Simulation summary

- Zn2GaAl3O8 (space group Cm): HSE06@PBE calculated bandgap 4.06 eV
- Ga3ScO6 (space group R-3): PBEsol calculated bandgap 3.29 eV